amorphous GaZnO_x (Ga/Zn = 1/1), Zn atom (neighbours O at 1.92, 2.06 and 2.19 Å; H at 1.65 Å; nearest metal Ga at 2.68 Å; 1.65 Å from the defect) at an O vacancy with one H 2.8 Å away (charge -1; as H on metal; the missing O was bonded to 2 Ga and 1 Zn; the metals nearest to the vacant site are Ga at 1.5 Å, Zn at 1.9 Å, Ga at 2.1 Å, Zn at 3.3 Å and Ga at 3.4 Å)
functional: LAK ΔSCF on r2SCAN geometries
remark: not checked against measurements; a learned potential made the glass; metals trap two of the electrons; without the cell's charged background, about 0.2 eV higher per unit of positive charge
XPS chemical shift ΔE_b of the Zn 2p level relative to its mean in the defect-free film: 0.32 eV